{"compound": "ScZr4N5", "space_group": "I4/m", "method": "PBEsol", "bulk modulus [GPa]": 260}
{"compound": "Al₂Se₅", "space_group": "C2/m", "system": "neutral selenium monovacancy (3-fold site), 42-atom supercell, Se-rich conditions", "method": "rVV10", "remark": "doubtful: the cell's symmetry or starting geometry may have kept it from a lower structure", "defect formation energy [eV]": 3.14}
{"compound": "SrZnOTe", "space_group": "P6₃mc", "method": "HSE06", "computed widest gap near the Fermi level [eV]": 2.904, "computed gap between filled and empty levels [eV]": 2.904}
{"compound": "Sr₂MgAu", "space_group": "P4/mmm", "method": "PET-OMat-S (machine-learned potential)", "volume [Å³/atom]": 32.4}
{"compound": "ordered Ta₀.₅Nb₀.₅C", "space_group": "R3m", "system": "(112̄0)-oriented surface, film thickness 4.6 Å", "method": "r2SCAN+SOC", "work function [eV]": 3.88}
{"compound": "ZnCrAlS₄", "space_group": "Imma", "system": "neutral chromium on the aluminum site, 28-atom supercell", "method": "r2SCAN+rVV10", "net spin moment of the cell [μB]": 15, "largest spin moment on one atom [μB]": 2.877}
{"compound": "SrIr₂Si₂", "space_group": "P4/nmm", "system": "(100)-oriented surface, film thickness 8.3 Å", "method": "r²SCAN", "density of states within about 0.2 eV of the Fermi level [states/eV per atom]": 0.542}
{"compound": "Nb2MnSi2", "space_group": "P4/mbm", "method": "HSE06", "remark": "not the ground state; doubtful: it includes the strain energy of another functional's geometry", "energy of formation [eV/atom]": -0.61}
{"compound": "Ga₅NPAs₃", "space_group": "Imm2", "system": "(100)-oriented surface, film thickness 7.6 Å", "method": "HSE06", "mean distance to the nearest neighbour [Å]": 2.255, "distance between the film's outermost nuclei [Å]": 7.048, "shortest distance between two atoms [Å]": 1.912}
{"compound": "Y2RhSi3", "space_group": "P63/mmc", "method": "PBEsol", "energy of formation [eV/atom]": -1.00}
{"compound": "Sr₂Zn₃Al₅", "space_group": "P4̄m2", "system": "neutral zinc on the aluminum site (site 2 of 4), 30-atom supercell", "method": "PBEsol", "remark": "doubtful", "density of states within about 0.4 eV of the Fermi level [states/eV per atom]": 0.366}
{"compound": "Ti₂V₃Fe", "space_group": "R3̄m", "method": "r²SCAN", "density of states within about 0.4 eV of the Fermi level [states/eV per atom]": 1.009}
{"compound": "Mo₃FeS₄", "space_group": "P1̄", "method": "r²SCAN", "largest spin moment on one atom [μB]": 3.368}
{"compound": "La₂PdSb₂", "space_group": "P6₃mc", "system": "neutral native palladium interstitial, 40-atom supercell", "method": "mBEEF", "density of states within about 0.4 eV of the Fermi level [states/eV per atom]": 0.196}
{"compound": "LaRu4B4", "space_group": "P42/n", "method": "PBEsol", "density of states within about 0.4 eV of the Fermi level [states/eV per atom]": 0.526}
{"compound": "MoFeGa", "space_group": "P6̄2m", "system": "titanium at the molybdenum position, 1 of 9 replaced", "method": "HSE06", "density of states within about 0.4 eV of the Fermi level [states/eV per atom]": 0.256}
{"compound": "MnAl₁₂", "space_group": "Im3̄", "system": "rhenium at the manganese position, 1 of 4 replaced", "method": "vdW-DF2", "substitution energy [eV]": -0.46}
{"compound": "NiO₂F", "space_group": "C222₁", "system": "(110)-oriented surface, film thickness 11.9 Å", "method": "HSE06", "remark": "doubtful", "ionization energy [eV]": 6.08}
{"compound": "Ti₆PtSn", "space_group": "Pm3̄", "system": "zinc at the platinum position, 1 of 4 replaced", "method": "r2SCAN+SOC", "substitution energy [eV]": 2.09}
{"compound": "trivanadium tetrasulfide", "space_group": "C2/m", "system": "(110)-oriented surface, film thickness 9.2 Å", "method": "r²SCAN", "remark": "not the ground state; doubtful: it includes the strain energy of another functional's geometry", "surface energy [J/m2]": 0.81}
{"compound": "CsTiSeS₂", "space_group": "P1̄", "method": "r²SCAN", "remark": "doubtful", "mean electron mass [m_e]": 1.31}
{"compound": "VIr5", "space_group": "Cmmm", "method": "MACE-MPA-0 (machine-learned potential)", "volume [Å³/atom]": 14.3}
{"compound": "ZrNb2Mo2", "space_group": "Cmcm", "system": "(001) surface, 7.0 Å film", "method": "r²SCAN", "work function [eV]": 4.64}
{"compound": "Fr₂PtH₂", "space_group": "I4/mmm", "system": "rhodium at the platinum position, 1 of 5 replaced", "method": "r²SCAN", "lattice constant a [Å]": 4.504, "lattice constant c [Å]": 13.67, "mean distance from the doped site to its 2 nearest neighbours [Å]": 1.719, "change in volume per atom [%]": -0.297}